r2SCAN predicts that VTiNbO6 (space group No. 8) has a highest spin moment of any atom of 1.730 μ_B.
LDA gives Pt3NiSi4 (space group No. 36) (-3% (001) biaxial strain) a DOS near EF (about ±0.4 eV) of 0.267 states/eV per atom.
LDA predicts that Ti2Ni2GeSi3 (space group Pm) has a minimum optical phonon frequency ω_min at the Γ point (imaginary modes negative) of -43.89 cm⁻¹.
AM05 gives TaSiC2 (space group No. 156) (-2.4% (0001) biaxial strain) a DOS near EF (about ±0.4 eV) of 0.304 states/eV per atom.
PBE predicts that KNaH2S2 (space group Pm) has a lattice parameter b of 4.944 Å, a lattice parameter c of 6.330 Å, a D_calc of 1.633 g/cm^3, a mean nearest-neighbour (NN) spacing of 1.861 Å, a lattice angle β of the conventional cell of 99.99 degrees and a distance from hydrogen to the closest atom in its first coordination shell of 1.355 Å.
LDA predicts that Ge3Sn2C3 (space group P3m1) (at 4 GPa) has a DOS near EF (about ±0.2 eV) of 0.308 states/eV per atom.
LDA predicts that CsPbBr2Cl (space group P4/mmm) (+1% biaxial strain in the (110) plane) has a strain perpendicular to the (110) plane of -1.051 %.
LDA gives YGa2 (space group No. 191) a DOS near EF (about ±0.2 eV) of 0.403 states/eV per atom and a mean Fermi speed of 6.409 10⁵ m/s.